Simulation summary

Compound; System; Method; Remark; Electron collisional ionisation rate coefficient in a Maxwellian plasma with kT_e = 2 eV [m³/s]; Electron collisional ionisation rate coefficient in a Maxwellian plasma with kT_e = 3 eV [m³/s]; Electron collisional ionisation rate coefficient in a Maxwellian plasma with kT_e = 5 eV [m³/s]; Electron collisional ionisation rate coefficient in a Maxwellian plasma with kT_e = 10 eV [m³/s]
gaseous B(SH); name: (sulfanyl)boron; binary-encounter-Bethe (BEB) theory on Hartree-Fock orbitals with an ωB97M-V threshold; not checked against measurements; 2.8e-16; 2e-15; 1.1e-14; 5e-14
gaseous SiCl(NH2)3; name: triaminochlorosilane; binary-encounter-Bethe (BEB) theory on Hartree-Fock orbitals with an ωB97M-V threshold; not checked against measurements; 2.8e-16; 2.4e-15; 1.6e-14; 8.8e-14
gaseous Sn(CH2tBu)Cl3; name: trichloro(neopentyl)tin; binary-encounter-Bethe (BEB) theory on Hartree-Fock orbitals with an ωB97M-V threshold; not checked against measurements; 3.1e-16; 3.3e-15; 2.7e-14; 1.6e-13
gaseous AsH2(NEtMe); name: (ethylmethylamino)arsine; binary-encounter-Bethe (BEB) theory on Hartree-Fock orbitals with an ωB97M-V threshold; not checked against measurements; 5.3e-16; 3.7e-15; 2.2e-14; 1.1e-13
gaseous SeCl(NHMe); name: chloro(methylamido)selenium; binary-encounter-Bethe (BEB) theory on Hartree-Fock orbitals with an ωB97M-V threshold; not checked against measurements; 4.2e-16; 3e-15; 1.8e-14; 8.8e-14
gaseous SiO(OH); name: hydroxooxosilicon; binary-encounter-Bethe (BEB) theory on Hartree-Fock orbitals with an ωB97M-V threshold; not checked against measurements; 8.7e-17; 8.2e-16; 6.1e-15; 3.5e-14
gaseous Pt(CO)2(OH2); name: aquadicarbonylplatinum; binary-encounter-Bethe (BEB) theory on Hartree-Fock orbitals with an ωB97M-V threshold; "not checked against measurements; Hartree-Fock's electronic state may differ from DFT's"; 4.6e-16; 3.2e-15; 1.8e-14; 9.1e-14
gaseous Ni(MeCp); name: (methylcyclopentadienyl)nickel; binary-encounter-Bethe (BEB) theory on Hartree-Fock orbitals with an ωB97M-V threshold; "not checked against measurements; Hartree-Fock's electronic state may differ from DFT's"; 1.4e-15; 6.6e-15; 3e-14; 1.3e-13